Calculated properties

Task: estimate the DFT-r2SCAN result for CdP₄ (#14).
Answer: CBM effective mass 0.55 m0

Task: estimate the DFT-r2SCAN result for Zn₃BeTe₄ (#121).
Answer: CBM effective mass 0.22 m0